Computed values

YHSe2 in P21/m / rVV10 / volume 24.4 Å³/atom